DFT results

a-In2O3, In atom (bonded to 5 O at 2.04 to 2.23 Å), defect-free, melt-quenched sample 5 | LAK on r2SCAN geometries (remark: such values missed their lab check, which had only other elements; a learned potential made the glass) | quadrupole coupling C_Q of ¹¹⁵In: 229 MHz
amorphous In-Ga-Zn-O (In:Ga:Zn = 2:3:1), O atom (bonded to 3 In; 3.59 Å from the defect) at an O vacancy with one H 2.9 Å away (charge -1; as H on metal; the missing O was bonded to 1 In and 2 Ga; the metals nearest to the vacant site are Ga at 1.4 Å, Ga at 1.6 Å, In at 2.2 Å, Ga at 2.8 Å and Ga at 3.5 Å) | r²SCAN (remark: not checked against measurements; a learned potential made the glass; metals trap two of the electrons, and in HSE06 such forms are almost never as stable as charge +1; without the cell's charged background, about 0.2 eV higher per unit of positive charge; with the core hole its sign may differ) | initial-state O 1s binding-energy shift (relative to its element's mean in the defect-free film): -0.52 eV | initial-state O 1s binding-energy shift (relative to the same atom without the defect): -0.08 eV
monoclinic ZrO2, Te-for-O substitution, charge -1, spin 1/2, on the O site with 3 Zr at a mean 2.09 Å, about C1 symmetry, nucleus: O with 4 Zr at 2.14 to 2.23 Å, 2.14 Å from the atom with the most spin | PBEsol on HSE06 geometries | isotropic ¹⁷O hyperfine coupling a: 2.04 MHz | axial ¹⁷O hyperfine coupling b (A∥ = a + 2b): -2.68 MHz | quadrupole coupling eQVzz/h of ¹⁷O: -0.89 MHz | net spin on the atom (in its Voronoi cell): 0.035 electrons
Cl substituting for Si at the Σ11 (113)[1-10] symmetric tilt grain boundary in fluorite CoSi2, substituting on the most compressed Si site, one solute atom per 0.94 nm² | r²SCAN (remark: not checked against measurements; may not be fully relaxed) | segregation energy from a substitutional site in bulk CoSi2 (negative if bound): -0.18 eV
α-Al2O3 in R-3c, La-H pair (La(Al)–H(i)), charge 0, spin 1/2, about C1 symmetry, nucleus: O with 3 Al at 1.86 to 1.92 Å, 1 H at 2.01 Å and 1 La at 2.49 Å, 2.01 Å from the atom with the most spin | HSE06 (remark: this charge is never the stable one) | principal ¹⁷O hyperfine value (smallest in size): -38.0 MHz | principal ¹⁷O hyperfine value (middle in size): -38.0 MHz | principal ¹⁷O hyperfine value (largest in size): -78.2 MHz | core-polarization part of the isotropic ¹⁷O hyperfine coupling: 10.3 MHz
a single Cl adatom on bare ZrN(100) | transition-state theory on RPBE with r2SCAN+rVV10's prefactor (remark: the same calculation in r2SCAN+rVV10 missed its lab check on barriers; the program warned about an electronic state) | rate per path of hopping in the easiest direction (25 °C): 5.8e+07 s⁻¹ | rate per path of hopping in the easiest direction (100 °C): 4.4e+08 s⁻¹ | rate per path of hopping in the easiest direction (250 °C): 4.5e+09 s⁻¹ | rate per path of hopping in the easiest direction (400 °C): 1.6e+10 s⁻¹
α-quartz GeO2 in P3121, S on O's site, net spin 0 μB at charge +2 and 1 μB at charge +1, in a metastable form at charge +2 | DD-r2SCAN (remark: the same atoms are lower as another defect; a lower electronic state was found; such values missed their lab check) | vertical emission energy if radiative (electron capture at charge +2): 2.31 eV | vertical photoionization energy (hole release from charge +2): 5.52 eV
GeSe2 (amorphous), reaction Se-Se + H2 → Se-H + H-Se of one molecule with one Se-Se bond, at one 2.41 Å bond picked for a low transition state, with the attacked Se bonded to 1 Ge and 1 Se, and the leaving Se to 1 Se and 1 Ge at an angle of 96° to the bond | r2SCAN on r2SCAN+rVV10 geometries (remark: not checked against measurements; a learned potential made the glass) | energy of the molecule beside the bond before it reacts (relative to the free gas and the empty glass): 0.22 eV
a-GaZnO (Ga:Zn = 1:1), Zn atom (bonded to 4 O; 3.59 Å from the defect) at an O vacancy (charge +2; the missing O was bonded to 2 Ga and 1 Zn; nearest metals Ga at 1.8 Å, Zn at 2.5 Å, Ga at 2.6 Å, Ga at 2.7 Å and Ga at 3.4 Å) | LAK on r2SCAN geometries (remark: such values missed their lab check; a learned potential made the glass; includes a lasting rearrangement of the glass) | quadrupole coupling C_Q of ⁶⁷Zn: 32.0 MHz
amorphous In-Ga-Zn-O (In:Ga:Zn = 1:4:1), O atom (neighbours Ga at 1.81 Å (which has 4 O), Zn at 1.92 Å (4 O), Ga at 1.97 Å (3 O); 3.49 Å from the defect) at an O vacancy with one H 3.1 Å away (charge -1; as H on metal; the missing O was bonded to 3 Ga; the metals nearest to the vacant site are Ga at 1.6 Å, Ga at 2.3 Å, Ga at 2.6 Å, Ga at 3.0 Å and Zn at 3.2 Å) | HSE06 on r2SCAN geometries (remark: such values missed their lab check; a learned potential made the glass; it may ionize in a larger cell; metals trap two of the electrons, and in HSE06 such forms are almost never as stable as charge +1; includes a lasting rearrangement of the glass; the sign means little, as η is near 1) | quadrupole coupling C_Q of ¹⁷O: 5.71 MHz | field-gradient asymmetry η: 0.98
gaseous CH2CCHCHCHCCH, 10 Pa in 100 Pa of N2 | unimolecular rate theory on PBE0-D3(BJ) (remark: the same calculation in ωB97M-V missed its lab check on main-group rates; faster routes may be missing) | log10 of an upper bound on the total one-step unimolecular decomposition rate in s⁻¹ (100 °C): -29.7 | log10 of an upper bound on the total one-step unimolecular decomposition rate in s⁻¹ (200 °C): -19.8 | log10 of an upper bound on the total one-step unimolecular decomposition rate in s⁻¹ (300 °C): -13.3 | log10 of an upper bound on the total one-step unimolecular decomposition rate in s⁻¹ (400 °C): -8.8 | temperature at which an upper bound on the total one-step unimolecular decomposition rate reaches 0.01 s⁻¹: 635 °C
α-cristobalite SiO2(101) with 4.9 single silanols per nm², band of the torsion of OH bonded to Hf (one mode per cell) at the reacting site before the step Hf-O-H* + TiCl4 → Hf-O-TiCl3* + HCl (earlier: HfCl4 binds at O-H and loses Cl as HCl, then H2O replaces the grafted group's Cl with OH, releasing HCl (three times)), 1.6 nm² cell | r2SCAN+rVV10 (remark: not checked against measurements; less sure, as it couples to atoms that were held) | infrared intensity (per cell, field normal to the surface): 23 km/mol
wurtzite AlN in P63mc, Ag on Al's site, net spin 2 μB at charge 0 and 1 μB at charge -1 | r²SCAN (remark: such values missed their lab check) | emission width at 0 K (electron capture at charge 0): 0.45 eV | emission width at 0 K (hole capture at charge -1): 0.43 eV
cluster of 5 Bi atoms on a WS2 monolayer, no chemical reaction with the support | r2SCAN+rVV10 (remark: this method missed its lab check) | energy of the heaped or upright form less the flat-lying form: -1.03 eV
hydroxylated wurtzite ZnO(0001), with 5.6 bridging OH per nm², Sn atom (in C5H14NOSn; bonded to O, C and N, and to 2 O of the surface) of the adsorbed product of the step O-Sn(iPr)(NMe2)2* + H2O → O-Sn(iPr)(NMe2)(OH)* + HNMe2 (earlier: Sn(iPr)(NMe2)3 binds at O-H and loses NMe2 as HNMe2), coverage 0.92 per nm² | PBEsol ΔSCF on r2SCAN+rVV10 geometries (remark: not checked against measurements; the slab has an unscreened polarization field; the product may have lower forms) | core-level Sn 3d5/2 binding-energy shift (relative to Sn bonded to 3 N and C in gaseous Sn(iPr)(NMe2)3): -1.99 eV
ordered Hf0.5Zr0.5O2 in Pc, Al-Y pair (Al(Zr)–Y(Zr)), defect with net charge 0 in the polar orthorhombic polymorph, (001) planes occupied alternately by hafnium and zirconium | r²SCAN (remark: such values missed their lab check) | initial-state O 1s binding-energy shift from the perfect crystal (one atom 2.9 Å from the defect's centre, the 2nd highest in value of 3 sorts there): -0.09 eV | initial-state O 1s binding-energy shift from the perfect crystal (one atom 2.9 Å from the defect's centre, the highest in value of 3 sorts there): 0.07 eV | initial-state O 1s binding-energy shift from the perfect crystal (one atom 3.2 Å from the defect's centre): -0.08 eV | initial-state O 1s binding-energy shift from the perfect crystal (one atom 3.6 Å from the defect's centre): -0.06 eV | initial-state O 1s binding-energy shift from the perfect crystal (one atom 4.0 Å from the defect's centre, the lower in value of 2 sorts there): -0.29 eV | initial-state O 1s binding-energy shift from the perfect crystal (one atom 4.0 Å from the defect's centre, the higher in value of 2 sorts there): -0.17 eV
HCO on acac-precovered Rh(111) (1.9 acac/nm²), 1.57 nm² cell, acac: acetylacetonate | r2SCAN+rVV10//rev-vdW-DF2 (remark: the same calculation in rev-vdW-DF2 missed its lab check on clean surfaces; the slab's lower magnetic state isn't used) | formation energy (against CH4(g), H2O(g) and H2(g)): 1.33 eV
reaction Hf(cyclo[CCHCHCHCH])(NH)* → Hf(NH)* + cyclo[CCHCHCHCH]* on Hf/N-terminated HfN(100) | rev-vdW-DF2 (remark: a much lower path may exist; DFT didn't follow the whole path; the saddle is mainly another motion than the bond's breaking) | Hf-C distance in the transition state (breaking bond): 2.58 Å | magnitude of the transition state's imaginary frequency (rigid slab): 79 cm-1 | net Bader charge on the adsorbate in the transition state: -1.40 e | zero-point correction to the forward barrier: -0.11 eV
amorphous In-Ga-Zn-O (In:Ga:Zn = 3:1:2), O atom (bonded to 3 In and 1 Zn; 3.80 Å from the defect) at interstitial H (charge -1; as a hydroxyl; nearest metals Ga at 2.4 Å, Ga at 2.5 Å, In at 2.6 Å, In at 2.7 Å and Zn at 3.2 Å) | LAK on r2SCAN geometries (remark: such values missed their lab check; a learned potential made the glass; it may ionize in a larger cell; metals trap two of the electrons, and in HSE06 such forms are almost never as stable as charge +1) | quadrupole coupling C_Q of ¹⁷O: -1.99 MHz
GaN, Pt interstitial defect, charge +3, spin 1/2, about C1 symmetry, nucleus: Ga with 4 N at 1.82 to 2.22 Å, 1 Pt at 2.40 Å and 2 Ga at 2.63 to 2.73 Å, 2.4 Å from the atom with the most spin | DD-PBE0 on HSE06 geometries (remark: this charge is never the stable one; the isotropic part lacks core polarization) | isotropic ⁶⁹Ga hyperfine coupling a: -64.9 MHz | axial ⁶⁹Ga hyperfine coupling b (A∥ = a + 2b): 3.90 MHz
a shorted capacitor of polar (Pca21) Hf0.5Zr0.5O2 (111) between Rh(111) electrodes, 6 cation planes thick, ordered alloy, fcc Rh strained to fit the film, abrupt single-domain model, polarization counted from cubic fluorite, with 1/2 O removed for each outermost cation at its top interface, polarized toward the top interface, planes counted from the interface that the polarization points away from | r2SCAN+rVV10 (remark: not checked against measurements) | out-of-plane polar cation-anion offset in cation plane 1: 0.13 Å | out-of-plane polar cation-anion offset in cation plane 2: 0.17 Å | out-of-plane polar cation-anion offset in cation plane 3: 0.16 Å | out-of-plane polar cation-anion offset in cation plane 4: 0.16 Å | out-of-plane polar cation-anion offset in cation plane 5: 0.16 Å
the second intermediate in the aqueous cleavage of the Si-Ge bond of SiH2(GeH3)-GeH3 (a cluster model of SiGe) by F⁻ with NH4⁺, 3 further explicit waters, etchant at 1 mol/L, its parts already together, associative path; at this point: with the bond broken and a new group on the center | B3LYP-D4/C-PCM | Si-Ge distance (bond to the leaving group): 3.568 Å | Si-F distance (new bond): 1.679 Å | angle between the new bond and the bond to the leaving group: 162 degrees
Bi-substituted BaZrO3 perovskite (2 Bi replacing Ba, 1 Ba vacancy, 8-f.u. cell), most stable ordering identified (P4mm), optimized at zero stress | DD-PBE0 on r2SCAN+rVV10 geometries (remark: not checked against measurements) | computed band gap: 5.31 eV
[MoO3(HPO4)]²⁻(aq), tetrahedral, singlet, ligand bound by 1 phosphoryl O, protonated at phosphoryl O; ligand, in any protonation state: phosphate | ωB97M-V/SMD//B3LYP-D4 with no outer waters | intrinsic atomic orbital charge on Mo: 1.87 e | intrinsic atomic orbital charge on the HPO4 ligand: -1.49 e | mean intrinsic atomic orbital charge per oxo ligand: -0.79 e | intrinsic atomic orbital charge on the most positive H: 0.424 e